First-principles data

a CuAsTe(100) slab (Pnma) was studied in RPBE, where its RPBE-calculated oxygen adsorption energy ΔE_O* equals 1.53 eV. Within r²SCAN+U, Al₇Cr₈Sb₈PoO₄₈ (Cmm2) is found to have a volume of 10.2 Å³/atom. Ba₃PO₂N₂H (C2/c) was studied in G0W0 from r²SCAN, where its calculated fundamental band gap from G₀W₀ equals 4.26 eV. La₆Cu₇GaO₁₄ (R3̄) was studied in r²SCANh, where its volume equals 16.8 Å³/atom. CoIr2 (R-3m) was studied in r²SCAN, where its volume equals 13.3 Å³/atom. Within r²SCAN, Co₄AlN₅ (I4̄) is found to have a volume of 10.0 Å³/atom. Within an optimally tuned hybrid (PBE-based), GaV3O9 (C2/c) is found to have a tuned amount of Fock exchange in the short range of 20.8 % and a mean-square spread of the Wannier orbital chosen for optimal tuning of 1.05 Å². Pd5Hg2Sn (P4/mmm) was studied in PBEsol, where its volume equals 16.3 Å³/atom. Within G0W0 from r²SCAN, RbLiSc₂O₄ (P6₃/mmc) is found to have a calculated fundamental band gap from G₀W₀ of 6.13 eV. Within r²SCAN, NbRh₅P (P4/mmm) is found to have a volume of 14.3 Å³/atom. Ti₃C₂Bi (P6₃/mmc) was studied in r²SCAN+rVV10, where its formation energy equals -0.77 eV per atom. BaSr₂SiO₅ (I4/mcm) was studied in r²SCAN+U, at the ground state's structure, where its predicted Ce³⁺ 5d level position below the host CBM equals 1.75 eV. Within HSE06, Li31Zr16N31 (Cm) is found to have a calculated E_gap of 1.30 eV. Within r²SCAN+rVV10, K33OF31 (R3m) is found to have a magnetic moment per atom of 0.00 μB per atom. Within r²SCAN, a SrCo₂Al₉(101̄0) slab (P6/mmm) (spin polarisation off) is found to have a surface energy γ of 1.39 J m⁻². GdSAt (Pmmn) was studied in r²SCAN+rVV10, where its maximum on-site magnetic moment equals 6.97 Bohr magnetons, its magnetisation μ_0M equals 0.00 T and its energetic preference for ferromagnetism over the lowest-lying alternative ordering equals -3 meV per magnetic atom. Within r²SCAN+U, ZnMnTeO6 (P312) is found to have a volume of 10.7 Å³/atom. Within r²SCAN+rVV10, TlAgCd₂Se₄ (Pmn2₁) is found to have a volume of 28.6 Å³/atom. Within r²SCAN, MoO3 (P212121) is found to have a formation energy of -1.95 eV per atom. In the lab, MoO3 (molybdite, Pnma) shows a formation enthalpy of -745.2 kJ/mol (298.15 K). OsIrSiP₇ (Pc) was studied in r²SCAN, where its formation energy equals -0.51 eV per atom. an Ag₇Au₂(21̄1̄1) slab (P3̄1m) was studied in r²SCAN, where its surface energy γ equals 0.91 J m⁻². Within r²SCAN, antiperovskite Ni₃GaN is found to have a volume of 10.6 Å³/atom. The (021) surface of sodium cuprate(III) (Cmcm) was studied in r²SCAN+U, where its VBM depth below vacuum equals 5.58 eV. Na₂BaGeTe₄ (I4̄2m) was studied in r²SCAN+rVV10, where its magnetic moment per atom equals 0.00 μB per atom. CsBa₃Cu₃P₃ (R3m) was studied in r²SCAN+rVV10, where its volume equals 28.2 Å³/atom. Within r²SCAN+rVV10, Cd₆Zn(SH)S₆Cl (Cm) is found to have a formation energy of -0.75 eV per atom. tantalum orthoborate (I4₁/a) was studied in DD-RSH-CAM with spin-orbit coupling, where its calculated DD-RSH-CAM minimum direct gap minus fundamental gap equals 0.18 eV. AlHf₇Ge₁₅O₄₄(AsO₄) (P1) was studied in HSE06, where its calculated E_gap equals 5.34 eV. Within HSEsol, RhTaO₄ (Pbcn) is found to have a formation energy of -2.14 eV per atom. Within r²SCAN+rVV10, a CaY₂Te₄(210) slab (Pnma) is found to have a surface energy γ of 0.43 J m⁻². Within r²SCAN+D4, BiSb (R3m) is found to have a crystal density of 8.21 g/cm3, a decomposition energy (negative if stable) of -9 meV per atom and an electronic DOS g(E_F) of 0.02 per eV per atom. Experiment gives BiSb (R-3m) a density of 8.392 g/cm³ (284.15 K, specific gravity of Bi-Sb alloy). Within r²SCAN, a Ba₈Zn₄TaW₃O₂₄(111) slab (Pm3̄m) is found to have a surface energy γ of 0.99 J m⁻².